CsPu$_2$F$_7$ (cesium plutonium fluoride) (Cmmm)
functional: r2SCAN+U
computed smallest valence-to-conduction band separation at the same k-point: 2.17 eV
computed electronic band gap E$_g$ with SOC included: 1.89 eV

K$_2$MgSnSe$_4$ (potassium magnesium tin selenide) (I-42m)
functional: hybrid DFT (HSE06)
computed smallest valence-to-conduction band separation at the same k-point: 2.99 eV
computed electronic band gap E$_g$ with SOC included: 2.85 eV
computed minimum direct band gap with spin-orbit coupling: 2.85 eV